Calculated properties

With r2SCAN, we obtain for Aurivillius-phase SrBi4Ti4O15 (space group Cmc21) a B/G ratio of 1.56, a P-wave velocity VP of 4.70 km/s, a S-wave velocity VS of 2.76 km/s, a mean sound speed of 3.06 km/s, a Debye characteristic temperature of 390 K and a lower limit of lattice thermal conductivity of 1.0 W/(m·K).
With r2SCAN, we obtain for hexagonal Al3 In2 La3 Rh1 (space group P-62m) (remark: metallic, and in good metals electrons carry most of the heat) a B/G ratio of 1.91, a P-wave velocity VP of 4.25 km/s, a S-wave velocity VS of 2.36 km/s, a mean sound speed of 2.63 km/s, a Debye characteristic temperature of 269 K and a lower limit of lattice thermal conductivity of 0.59 W/(m·K).